Simulation summary

Task: estimate the rev-vdW-DF2//r2SCAN+rVV10 result for the reaction SiH3(NiPr2) → C6H16NSi* + H* (by C-H scission; SiH3(NiPr2) = (diisopropylamino)silane) on clean molybdenum (110) surface (1.12 nm² cell) (remark: not checked against measurements).
Answer: reaction energy (from the separated reactants to the adsorbed products) -2.90 eV